Calculated properties

[LDA] FeRuGa6 [Pmn21] (remark: doubtful: it includes the strain energy of another functional's geometry): mixing enthalpy with respect to P42/mnm FeGa₃ and P42/mnm RuGa₃ = 5.167 meV per atom